Computed values

## Th2RhAu (P2_1/m)
isotropic Eliashberg theory in r2SCAN results
Tc (iso. Eliashberg, r2SCAN): 0.4 K

## Tc2RuC (P-6m2)
isotropic Eliashberg theory in r2SCAN results
Tc (iso. Eliashberg, r2SCAN): 1.0 K